- a-InGaZnO4 (cooling rate 270 K/ps), Zn atom (bonded to 4 O; 3.59 Å from the defect) at an O vacancy holding two H (charge +2; as one H on metal and a hydroxyl; the missing O was bonded to 2 In and 1 Ga; nearest metals Ga at 1.8 Å, In at 2.4 Å, Zn at 2.9 Å, In at 3.0 Å and In at 3.7 Å): r2SCAN (remark: such values missed their lab check; a learned potential made the glass) C_Q (e²qQ/h) of ⁶⁷Zn 23.6 MHz, ηQ 0.46